K2AgAs (space group Cmcm), Cs_K defect, 1 in every 16 substituted | HSE06@PBE | calculated widest gap near the Fermi level: 1.668 eV | calculated gap between filled and empty levels: 1.668 eV